Computed values

With MS-PBEl, we obtain for the (10-10) surface of La3RhPt2Sn3 [P-62m] (19.7 Å film) (remark: doubtful: it includes the strain energy of another functional's geometry) a surface energy of 1.12 J/m2.
With DFT-PBEsol, we obtain for a (010)-oriented surface of CdRb₂SbH [P2₁/m] (slab thickness = 7.1 Å) an electron affinity of 1.86 eV.
Calculations on Lu substituting for In in AuIn2 [Fm-3m] (1 in 16) with PBEsol+U+SOC yield a density of states within about 0.4 eV of the Fermi level of 0.354 states/eV per atom.
With DFT-PBEsol, we obtain for YbHCl [P4/nmm] a shear modulus (Hill average) of 34.87 GPa, a Young's modulus (Hill average) of 85.79 GPa, an elastic constant C11 of 108.1 GPa, an elastic constant C12 of 31.59 GPa, an elastic constant C13 of 38.17 GPa and an elastic constant C33 of 60.47 GPa.